First-principles data

Within GGA-PBEsol, Ga substituting for Ge in ScAgGe (P-6m2) (1 in 12) is found to have a substitution energy E_sub of 0.04 eV.

Within GGA-PBEsol, Hf substituting for La in LaRh2PtB (P2/m) (1 in 6) is found to have a substitution energy E_sub of 0.09 eV.